Simulation summary

Task: estimate the r2SCAN meta-GGA result for Ge on Ru's site at the coherent twin boundary on (10-11) in Ru (space group P63/mmc) (remark: not checked against measurements).
Answer: ΔE_seg (smaller-volume site in the fault plane, negative = segregation favored) -0.652 eV

Task: estimate the r2SCAN meta-GGA result for Ge_Si at the (111) extrinsic stacking fault in CSi (space group F-43m) (charge 0) (remark: not checked against measurements).
Answer: segregation energy at the site closest to the fault plane (negative = bound) 0.016 eV, segregation energy at the lowest-energy site near the fault (negative = bound) -0.018 eV and Δγ per 1% of sites (dilute random solution estimate) 0.4 mJ/m²